According to r²SCAN+rVV10, dihafnium sulfide (space group P6_3/mmc) has a bulk elastic modulus of 143 GPa.
According to r2SCAN, cadmium pyrotantalate (space group C2/m) has a bulk elastic modulus of 101 GPa.
At the r2SCAN level, Th4Pd15Tl (space group P4/mmm) shows a bulk elastic modulus of 146 GPa.
According to r2SCAN, Ta4Cu3 (space group P6/mmm) has a bulk elastic modulus of 201 GPa.